First-principles data

formula & case & functional & remark & energy of the activated complex relative to the reactant in the gas phase [eV] & transition-state destabilization relative to the clean surface, both energies referenced to the gas (positive = less stable) [eV] \\
\hline
the reaction Ru(CH2CHCHCH2)(CO)3* → Ru(CH2CHCHCH2)(CO)2* + CO* on Ru(0001) precovered with 10.1 H per nm² & 1.59 nm² cell & r2SCAN+rVV10//rev-vdW-DF2 & the same calculation in rev-vdW-DF2 missed its lab check on clean surfaces' barriers; the search may have missed a lower arrangement of the layer & -3.59 & 0.53 \\